Computed values

harmonic transition-state theory on RPBE//rev-vdW-DF2 run on the reaction NbBr5* → NbBr4* + Br* on Si-terminated NbSi2(10-12) precovered with 16.9 Nb per nm², 1.53 nm² cell (remark: the surface itself rearranges; counts from the reactant's rearranged layer; the layer is metastable; only an estimate, as no saddle converged; may be too fast, as any rise to the separated fragments isn't counted) finished: base-10 logarithm of the reactive sticking coefficient at 300 °C = 0.0
harmonic transition-state theory on RPBE//rev-vdW-DF2 run on reaction SiH3N(CH3)2* → N(CH3)2* + SiH3* on Ru/Si-terminated CsCl-type RuSi(110) precovered with 12.3 O per nm², slab area 0.97 × 10⁻¹⁴ cm² per cell (remark: the surface itself rearranges; counts from the reactant's rearranged layer; the top may be too high, as its layer is in a higher form than the reactant's; the search may have missed a lower arrangement of the layer; may include a further rebuilding of the surface; may be too fast, as any rise to the separated fragments isn't counted) finished: log10 of the reactive uptake coefficient at 300 °C, excluding site blocking by the layer = -32.9
harmonic transition-state theory on RPBE//rev-vdW-DF2 run on reaction Ni(tmeda)Cl2* → Ni(CH3N(CH3)CH2CHN(CH3)CH3)Cl2* + H* on Al/Ni-terminated NiAl(110) precovered with 7.3 CH3 per nm², 1.64 nm² cell, tmeda: tetramethylethylenediamine (remark: may be too fast, as any rise to the separated fragments isn't counted; may be bound too weakly, as this method favours another spin) finished: log10 of the reactive uptake coefficient at 300 °C, excluding site blocking by the layer = -35.7
harmonic transition-state theory on RPBE//rev-vdW-DF2 run on reaction SiHCl3* → SiCl3* + H* on Si-terminated NiSi2(111) precovered with 1.7 PF3 per nm², slab area 1.15 × 10⁻¹⁴ cm² per cell (remark: may be too fast, as any rise to the separated fragments isn't counted) finished: log10 of the reactive uptake coefficient at 300 °C, excluding site blocking by the layer = -10.7
harmonic transition-state theory on rev-vdW-DF2 run on dissociation of adsorbed H2O2 into 2 adsorbed OH on Rh(111) with 9.9 preadsorbed CO per nm², slab area 1.01 × 10⁻¹⁴ cm² per cell (remark: this method missed its lab check on clean surfaces' barriers; any barrier to entering the layer is left out) finished: log10 of the reactive uptake coefficient at 300 °C, excluding site blocking by the layer = -0.3
harmonic transition-state theory on r²SCAN+rVV10//rev-vdW-DF2 run on the reaction CH3OH* → CH3O* + H* on Ru(10-15) precovered with 1.2 dmbd per nm², 1.69 nm² cell, dmbd: 2,3-dimethylbutadiene (remark: the same calculation in rev-vdW-DF2 missed its lab check on clean surfaces' barriers; any barrier to entering the layer is left out) finished: log10 of the reactive uptake coefficient at 300 °C, excluding site blocking by the layer = 0.0
harmonic transition-state theory on optB88-vdW//rev-vdW-DF2 run on HF* → F* + H* on Si-terminated TaSi2(10-12) with 19.6 F/nm² preadsorbed, slab area 1.53 × 10⁻¹⁴ cm² per cell (remark: the same calculation in rev-vdW-DF2 missed its lab check on clean surfaces' barriers; the layer has a lower arrangement that the search missed; the surface itself rearranges; counts from the reactant's rearranged layer; the top may be too high, as its layer is in a higher form than the reactant's; may include a further rebuilding of the surface; a lower path, on which other bonds change too, may exist) finished: log10 of the reactive uptake coefficient at 300 °C, excluding site blocking by the layer = -15.6
harmonic transition-state theory on rev-vdW-DF2 run on the reaction AlH3(N(CH3)3)* → AlH3* + N(CH3)3* on Al-terminated θ-CuAl2(001) precovered with 6.2 I per nm², 1.46 nm² cell (remark: this method missed its lab check on clean surfaces' barriers; the surface itself rearranges; any barrier to entering the layer is left out; no saddle, and the path may rise further; may be too fast, as any rise to the separated fragments isn't counted) finished: log10 of the reactive uptake coefficient at 300 °C, excluding site blocking by the layer = -4.6
harmonic transition-state theory on r²SCAN+rVV10//rev-vdW-DF2 run on SiH2I2(ads) → SiH2I(ads) + I(ads) on tetragonal WSi2(112) (Si termination, Si precoverage 14.5 nm⁻²), slab area 1.24 × 10⁻¹⁴ cm² per cell (remark: the same calculation in rev-vdW-DF2 missed its lab check on clean surfaces' barriers; the barrier may be far too high, as the path may not begin at the reactant's lowest pose; the search may have missed a lower arrangement of the layer) finished: base-10 logarithm of the reactive sticking coefficient at 300 °C = -0.9
harmonic transition-state theory on RPBE//rev-vdW-DF2 run on Ti(C6H6)2(ads) → Ti(C6H6)(ads) + C6H6(ads) on Si-terminated TiSi2(111) (C54 phase) precovered with 3.9×10¹⁴ N(CH3)2 per cm², slab area 1.82 × 10⁻¹⁴ cm² per cell (remark: the barrier may be too high, as the path starts above the reactants' lowest state; the layer rearranges into a higher form than its reference, and a lower one may exist; the search may have missed a lower arrangement of the layer; DFT didn't follow the whole path; may be too fast, as any rise to the separated fragments isn't counted) finished: log10 of the reactive uptake coefficient at 300 °C, excluding site blocking by the layer = -40.7
harmonic transition-state theory on r²SCAN+rVV10//rev-vdW-DF2 run on reaction Ir(EtCp)(CO)2* → Ir(CO)2* + (EtCp)* on Ir(111) precovered with 5.6 NH per nm², slab area 1.61 × 10⁻¹⁴ cm² per cell (remark: the same calculation in rev-vdW-DF2 missed its lab check on clean surfaces' barriers; the layer has a lower arrangement that the search missed; the barrier may be too high, as the path starts above the reactants' lowest state; the layer rearranges into a higher form than its reference, and a lower one may exist; the search may have missed a lower arrangement of the layer; no saddle, and the path may rise further; may be too fast, as any rise to the separated fragments isn't counted) finished: log10 of the reactive uptake coefficient at 300 °C, excluding site blocking by the layer = 0.0
harmonic transition-state theory on r²SCAN+rVV10//rev-vdW-DF2 run on the reaction HI* → H* + I* on Mo(110) precovered with 2.3 acac per nm², 1.75 nm² cell, acac: acetylacetonate (remark: the same calculation in rev-vdW-DF2 missed its lab check on clean surfaces' barriers; the layer has a lower arrangement that the search missed; any barrier to entering the layer is left out; the saddle is mainly another motion than the bond's breaking) finished: log10 of the reactive uptake coefficient at 300 °C, excluding site blocking by the layer = -0.8
harmonic transition-state theory on r²SCAN+rVV10//rev-vdW-DF2 run on Si2H6* → 2 SiH3* over Si-terminated tetragonal MoSi2(112) bearing 16.9 F atoms/nm², slab area 1.24 × 10⁻¹⁴ cm² per cell (remark: the same calculation in rev-vdW-DF2 missed its lab check on clean surfaces' barriers; the layer has a lower arrangement that the search missed; the surface itself rearranges; the layer rearranges into a higher form than its reference, and a lower one may exist; may include a further rebuilding of the surface; only an estimate, as no saddle converged) finished: log10 of the reactive uptake coefficient at 300 °C, excluding site blocking by the layer = -37.1
harmonic transition-state theory on r²SCAN+rVV10//rev-vdW-DF2 run on the reaction TiCpCl3* → TiCpCl2* + Cl* on Al-terminated Al3Ti(110) precovered with 17.1 H per nm², 1.4 nm² cell (remark: the same calculation in rev-vdW-DF2 missed its lab check on clean surfaces' barriers; the layer rearranges into a higher form than its reference, and a lower one may exist; the search may have missed a lower arrangement of the layer; any barrier to entering the layer is left out; may be too fast, as any rise to the separated fragments isn't counted) finished: log10 of the reactive uptake coefficient at 300 °C, excluding site blocking by the layer = 0.0
harmonic transition-state theory on rev-vdW-DF2 run on the reaction Rh(CH2CHCH2)(CO)2* → Rh(CH2CCH2)(CO)2* + H* on Si-terminated MnP-type RhSi(011) (axes b < a < c) precovered with 3.8 CH2CHCH2 per nm², 1.58 nm² cell (remark: this method missed its lab check on clean surfaces' barriers; the layer has a lower arrangement that the search missed; the surface itself rearranges; the barrier may be too low, as DFT didn't follow the whole path; any barrier to entering the layer is left out; may be too fast, as any rise to the separated fragments isn't counted) finished: log10 of the reactive uptake coefficient at 300 °C, excluding site blocking by the layer = -5.0
harmonic transition-state theory on rev-vdW-DF2 run on reaction AlH(CH3)2* → Al(CH3)2* + H* on Al-terminated γ-TiAl(110) precovered with 7.3 I per nm², slab area 1.37 × 10⁻¹⁴ cm² per cell (remark: this method missed its lab check on clean surfaces' barriers; the layer has a lower arrangement that the search missed; the surface itself rearranges; counts from the reactant's rearranged layer; the search may have missed a lower arrangement of the layer; may include a further rebuilding of the surface; the barrier may be too low, as DFT didn't follow the whole path; any barrier to entering the layer is left out) finished: log10 of the reactive uptake coefficient at 300 °C, excluding site blocking by the layer = -0.7
harmonic transition-state theory on rev-vdW-DF2 run on HCl(ad) → Cl(ad) + H(ad) on the Si-terminated CoSi2(111) slab pre-dosed with 5.4 N per nm², slab area 1.12 × 10⁻¹⁴ cm² per cell (remark: this method missed its lab check on clean surfaces' barriers; the surface itself rearranges; counts from the reactant's rearranged layer; may include a further rebuilding of the surface; the layer is metastable) finished: log10 of the reactive uptake coefficient at 300 °C, excluding site blocking by the layer = -1.0
harmonic transition-state theory on rev-vdW-DF2 run on AlH(CH3)2* ⟶ AlH(CH3)* + CH3* on Al/Ir-terminated IrAl(110) with a PF3 areal density of 2.9 per nm², slab area 1.02 × 10⁻¹⁴ cm² per cell (remark: this method missed its lab check on clean surfaces' barriers; the layer rearranges into a higher form than its reference, and a lower one may exist) finished: log10 of the reactive uptake coefficient at 300 °C, excluding site blocking by the layer = 0.0
harmonic transition-state theory on r²SCAN+rVV10//rev-vdW-DF2 run on surface reaction SiH2I2(ads) → SiHI2(ads) + H(ads) on Ni/Si-terminated NiSi(111) initially covered with 5.2 I adatoms per nm², slab area 1.16 × 10⁻¹⁴ cm² per cell (remark: the same calculation in rev-vdW-DF2 missed its lab check on clean surfaces' barriers; the layer rearranges into a higher form than its reference, and a lower one may exist) finished: log10 of the reactive uptake coefficient at 300 °C, excluding site blocking by the layer = -7.9
harmonic transition-state theory on r²SCAN+rVV10//rev-vdW-DF2 run on decomposition of MoI4* to MoI3* + I* over silicon-terminated Mo3Si(110) with preadsorbed chlorine (7.4 atoms/nm²), slab area 1.35 × 10⁻¹⁴ cm² per cell (remark: the same calculation in rev-vdW-DF2 missed its lab check on clean surfaces' barriers; the layer rearranges into a higher form than its reference, and a lower one may exist; any barrier to entering the layer is left out; may be too fast, as any rise to the separated fragments isn't counted) finished: log10 of the reactive uptake coefficient at 300 °C, excluding site blocking by the layer = -0.1
harmonic transition-state theory on RPBE//rev-vdW-DF2 run on SiH2I2* ⟶ SiH2I* + I* on a 17.7 nm⁻² Pt-precovered, Si-terminated PtSi(011) surface (b < a < c), slab area 1.58 × 10⁻¹⁴ cm² per cell (remark: the saddle is mainly another motion than the bond's breaking; further bonds break past the saddle) finished: base-10 logarithm of the reactive sticking coefficient at 300 °C = -6.0
harmonic transition-state theory on rev-vdW-DF2 run on reaction Ni(CH2CHCH2)(Cp)* → Ni(CH2CCH2)(Cp)* + H* on Ni-terminated δ-Ni2Si(100) (axes b < a < c) precovered with 5.7 CH3 per nm², slab area 1.05 × 10⁻¹⁴ cm² per cell (remark: this method missed its lab check on clean surfaces' barriers; the layer rearranges into a higher form than its reference, and a lower one may exist; any barrier to entering the layer is left out; may be too fast, as any rise to the separated fragments isn't counted) finished: log10 of the reactive uptake coefficient at 300 °C, excluding site blocking by the layer = -5.6
harmonic transition-state theory on rev-vdW-DF2 run on reaction Co(iPr-dad)2* → Co(iPr-dad)* + iPr-dad* on Co/Si-terminated CoSi(100) precovered with 0.6 iPr-dad per nm², 1.56 nm² cell, iPr-dad: 1,4-diisopropyl-1,4-diazabutadiene (remark: this method missed its lab check on clean surfaces' barriers; close to its periodic image, so may depend on the cell's size; a lower path may have been missed; any barrier to entering the layer is left out; only an estimate, as no saddle converged; may be too fast, as any rise to the separated fragments isn't counted) finished: log10 of the reactive uptake coefficient at 300 °C, excluding site blocking by the layer = -9.6
harmonic transition-state theory on RPBE//rev-vdW-DF2 run on reaction ScCp3* → Sc(cyclo[CCHCHCHCH])Cp2* + H* on Al/Sc-terminated Al3Sc(111) precovered with 6.9 H per nm², slab area 2.03 × 10⁻¹⁴ cm² per cell (remark: the surface itself rearranges; the search may have missed a lower arrangement of the layer; any barrier to entering the layer is left out; only an estimate, as no saddle converged; may be too fast, as any rise to the separated fragments isn't counted) finished: log10 of the reactive uptake coefficient at 300 °C, excluding site blocking by the layer = -14.9
harmonic transition-state theory on r²SCAN+rVV10//rev-vdW-DF2 run on reaction Ru(tmm)(CO)3* → Ru(tmm)(CO)2* + CO* on Al-terminated RuAl(100) precovered with 3.1 CH3CH(CH2)CH3 per nm², 1.61 nm² cell, tmm: trimethylenemethane (remark: the same calculation in rev-vdW-DF2 missed its lab check on clean surfaces' barriers; any barrier to entering the layer is left out; may be too fast, as any rise to the separated fragments isn't counted) finished: log10 of the reactive uptake coefficient at 300 °C, excluding site blocking by the layer = -0.5